With DFT-r2SCAN, we obtain for interstitial O in non-crystalline InGaZnO4 (at a site where it rests at charge 0 as a peroxide ion, with O bonded to In at 2.12 Å, In at 2.16 Å, and O bonded to In at 2.11 Å, Fermi level at the conduction band minimum, against ½O2) (remark: a learned potential made the glass; not checked against measurements, and a related check on crystals missed; one site in one model) a formation energy (charge 0) of 0.82 eV and a formation energy (charge -2) of -0.93 eV.